Computed values

With CCSD(T) embedded in RPA+, we obtain for F migration by the interstitial mechanism in ZnS (zinc-blende, charge -1) (remark: this method missed its lab check) a 3D migration barrier of 1.33 eV.